We ran DFT (PBE) on SrBaRu2O6 [Fm-3m] (at 8 GPa) and found that its near-E_F spin polarization is 3.62 % and its largest local spin magnetic moment μ_spin is 1.125 Bohr magnetons.

When YAl7N8 [P4/mmm] (at 1.5 GPa) is calculated with vdW-DF-C09, the calculated E_gap is 0.24 eV.

When In2PSb [P3m1] is calculated with MACE-MPA-0 (machine-learned potential) (remark: without LO-TO splitting), the top zone-centre optical mode is 283 cm^-1.

When LiAsO2 [R-3m] (on the lattice of LiSbO2) is calculated with DFT (PBE), the calculated minimum direct band gap is 1.476 eV.